DFT results

MACE-MPA-0 (machine-learned potential) gives a N dopant on a Se site in ZrSeTe (space group P-3m1, No. 164) (substituted fraction x = 1/8) (remark: doubtful: it includes the strain energy of another functional's geometry) a substitutional energy of 0.31 eV.
LDA gives Pb substituting for As (next to 6 Te) in As2Te3 (space group C2/m) (1 in 12) (remark: doubtful: it includes the strain energy of another functional's geometry) a substitutional energy of 0.04 eV.
PBEsol predicts that As substituting for Sb in pyrargyrite (Ag3SbS3) (space group R3c) (1 in 6) (remark: doubtful: it includes the strain energy of another functional's geometry) has a substitutional energy of 0.24 eV.
LDA gives a Bi dopant on a Te site in PbTe (space group Fm-3m, No. 225) (substituted fraction x = 1/16) (remark: doubtful) a substitutional energy of 1.24 eV.
PET-OMat-S (machine-learned potential) predicts that Cd substituting for In in a sheet of InTe (1 in 18) has a substitutional energy of 0.33 eV.
PBEsol predicts that a Fe dopant on a Ti site in cubic SrTiO3 (space group Pm-3m, No. 221) (substituted fraction x = 1/8) (remark: doubtful: the run may have ended in a false, metastable or unconverged electronic or spin state) has a substitutional energy of 6.35 eV.
MACE-MPA-0+D3(BJ) (machine-learned potential) gives In substituting for Zn in ZnTe (space group F-43m) (1 in 16) a substitutional energy of 0.44 eV.
SevenNet-0 (machine-learned potential) predicts that an In dopant on a Sn site in SnGeSi6 (space group P-42m, No. 111) (substituted fraction x = 1/4) has a substitutional energy of 0.42 eV.